At the RPBE level, sulfur at the asymmetric Σ9 (111)/(-1-15)[1-10] tilt boundary in face-centered cubic copper (area per solute atom of 1.00 nm²) (remark: the same calculation in r2SCAN missed its lab check) shows a ΔE<sub>seg</sub> for the most stable segregation site, bulk Cu substitutional reference (negative = attractive) of -0.54 eV.

At the r2SCAN level, F segregant at the coincidence interface between Cu(111) and β-Si<sub>3</sub>N<sub>4</sub>(0001) (lowest-energy interstitial position, area per solute 0.50 nm², commensurate at 9:1 surface cells, twist angle of 0°, in-plane strains of -0.3% and -0.3% in Si<sub>3</sub>N<sub>4</sub>) (remark: not checked against measurements; an idealized interface, with no sites tried inside the Si3N4) shows an E<sub>seg</sub> vs. substitutional solute in bulk Cu (E<sub>seg</sub> < 0: segregation favored) of -2.37 eV.

At the PBEsol level, Ru at the coincidence interface of Cu(111) with C-terminated 3C-SiC(-1-1-1) (one solute atom per 0.72 nm², matched at 13:9 surface cells, rotated by 13.9°, SiC strained by -1.4% and -1.4%) (remark: not checked against measurements; an idealized interface, with no sites tried inside the SiC) shows a ΔE<sub>seg</sub> for the most stable segregation site, bulk Cu substitutional reference (negative = attractive) of -0.15 eV.

According to r2SCAN, S at the coincidence interface of Cu(001) with TiN(001) (substituting on the most open Cu site, one solute atom per 0.83 nm², matched at 13:9 surface cells, rotated by 33.7°, TiN strained by 1.5% and 1.5%) (remark: not checked against measurements; an idealized interface, with no sites tried inside the TiN; the solute relaxes over 1 Å off that site) has an E<sub>seg</sub> vs. substitutional solute in bulk Cu (E<sub>seg</sub> < 0: segregation favored) of -0.89 eV.